DFT results

## CaNi$_{2}$Si (space group P6$_{3}$/mmc, No. 194), at the r2SCAN equilibrium geometry
HSE06 + Boltzmann transport with a constant mean free path results
remark: the same calculation in r2SCAN missed its lab check; so anisotropic that a polycrystal's value can lie far from the mean
Hall carrier concentration n$_{H}$ at 295 K (from the magnitude of the mean R$_{H}$): 4.53 ×10²² cm⁻³
Hall mobility per nm of mean free path at 295 K: 1.33 cm²/(V s)

## a single W adatom on bare bixbyite In2O3(111), including any reaction with the surface
HSE06+D3(BJ)//r²SCAN+rVV10 results
remark: the same calculation in r2SCAN+rVV10 missed its lab check; it reacts with the surface, and a lower structure may well be missing
E$_{b}$ = E$_{slab}$ + E$_{atom}$ − E$_{slab}$+atom: 6.65 eV